diffusion of the O vacancy in bulk monoclinic HfO2, charge +2 / HSE06 hybrid DFT (remark: not checked against measurements; no finite-size charge correction) / migration barrier Em 0.84 eV
Cu (copper) in #225, vacancy-mediated migration of Al, occupying the Cu lattice site, associated with a missing Cu atom / r2SCAN meta-GGA (remark: not checked against measurements) / activation energy for migration in three dimensions 0.77 eV / highest saddle-point energy for solute jumps, relative to the most stable solute–vacancy pair 0.67 eV / vacancy–solute binding energy, positive for attraction 0.05 eV
Mo (molybdenum), vacancy-assisted diffusion of substitutional Au on Mo sites, path: the lowest for long-range travel / RPBE / diffusion barrier 1.34 eV
TaN (tantalum(III) nitride) in #187, vacancy-mediated migration of Ni, occupying the Ta lattice site, associated with a missing Ta atom / optB86b-vdW on r2SCAN geometries (remark: not checked against measurements; a lower path may be missing; activation energies built on it missed their lab check) / in-plane migration barrier, (001) plane 2.92 eV / upper limit on the migration energy for diffusion in all three dimensions 3.99 eV / highest saddle-point energy for solute jumps, relative to the most stable solute–vacancy pair 1.45 eV
Ti (titanium) in #194, vacancy-mediated migration of Al, occupying the Ti lattice site, associated with a missing Ti atom / optB86b-vdW on r2SCAN geometries (remark: not checked against measurements) / in-plane migration barrier, (001) plane 0.82 eV / upper limit on the migration energy for diffusion in all three dimensions 0.95 eV / highest saddle-point energy for solute jumps, relative to the most stable solute–vacancy pair 0.82 eV / vacancy–solute binding energy, positive for attraction 0.03 eV
isolated Rh adatom on B20-type RhSi(111) with Si termination, non-reconstructed surface, lowest-γ termination / r2SCAN meta-GGA (remark: this method missed its lab check on pure metals' adatoms; uses lower magnetic states in which it wasn't relaxed; this ideal face wouldn't be stable in equilibrium) / Em 2.00 eV
zinc-blende AlAs in F-43m, F migration by the interstitial mechanism, path: the lowest for long-range travel, charge -1 / r2SCAN meta-GGA (remark: not checked against measurements) / diffusion barrier 1.39 eV / ΔVm (> 0 if the migration barrier rises under compression) 1.9 Å3 / strain derivative of the migration barrier for biaxial strain in the (001) plane (tensile positive), minimum over orientations -93 meV/% / strain derivative of the migration barrier for biaxial strain in the (001) plane (tensile positive), maximum over orientations 32 meV/% / min. dE_m/dε over orientations (uniaxial stress ∥ [110], tensile ε > 0) -114 meV/% / highest change in migration barrier per unit tensile strain over all orientations, uniaxial stress along [110] 22 meV/%
Ta (elemental tantalum) in #229, Ag hopping between interstitial positions / PBEsol on r2SCAN geometries (remark: not checked against measurements; activation energies built on it missed their lab check) / activation energy for migration in three dimensions 0.12 eV
TiN (titanium(III) nitride), vacancy-assisted diffusion of substitutional Zr on Ti sites, path: the lowest for long-range travel / GGA-PBEsol (remark: not checked against measurements) / diffusion barrier 4.59 eV / ΔVm (> 0 if the migration barrier rises under compression) 3.8 Å3 / strain derivative of the migration barrier for biaxial strain in the (001) plane (tensile positive), minimum over orientations -318 meV/% / strain derivative of the migration barrier for biaxial strain in the (001) plane (tensile positive), maximum over orientations -12 meV/% / min. dE_m/dε over orientations (uniaxial stress ∥ [100], tensile ε > 0) -133 meV/% / highest change in migration barrier per unit tensile strain over all orientations, uniaxial stress along [100] 122 meV/%
Ta2N (tantalum heminitride) in #162, Co hopping between interstitial positions / r2SCAN meta-GGA (remark: not checked against measurements) / in-plane migration barrier, (001) plane 1.93 eV / activation energy for migration in three dimensions 2.63 eV / E_sol of Co at the highest saddle point (μ_Co = E_bulk) 5.68 eV
rhombohedral perovskite lanthanum aluminum oxide, N hopping between interstitial positions, path: the lowest for long-range travel, charge -1 / r2SCAN meta-GGA (remark: not checked against measurements) / diffusion barrier 1.18 eV
TiTaN2 in #141, Li hopping between interstitial positions, ordered alloy / r2SCAN meta-GGA (remark: not checked against measurements) / activation energy for migration in three dimensions 1.31 eV / E_sol of Li at the highest saddle point (μ_Li = E_bulk) 4.84 eV
Zr adatom on Al-terminated D023 Al3Zr(112), non-reconstructed surface, lowest-γ termination / r2SCAN meta-GGA (remark: this method missed its lab check on pure metals' adatoms; a lower path may exist; may include the magnetism of the slab's underside; uses lower magnetic states in which it wasn't relaxed) / Em (⊥ [-110]) 2.03 eV / effective diffusion barrier across [-110], formation energy plus migration barrier, stoichiometric crystal at 300 °C 3.73 eV
Al2Ti in #65, native Ti interstitial, with b the longer of the a and b axes / RPBE (remark: the same calculation in r2SCAN missed its lab check on diffusion in compounds; a lower path may exist) / migration barrier along the a axis 1.19 eV / activation energy for diffusion along a (formation + migration), stoichiometric crystal at 300 °C 5.02 eV / migration barrier along b 2.16 eV / E_f + Em for diffusion along [010], stoichiometric crystal at 300 °C 6.00 eV / Em (∥ b) from the lowest metastable minimum on the path 1.01 eV
Rh (metallic rhodium), He hopping between interstitial positions, path: the lowest for long-range travel / RPBE / diffusion barrier 0.15 eV
quartz (silicon(IV) oxide) in #154, Au hopping between interstitial positions, path: the lowest for long-range travel along one line, charge -1 / HSE06 hybrid DFT (remark: not checked against measurements) / diffusion barrier 0.21 eV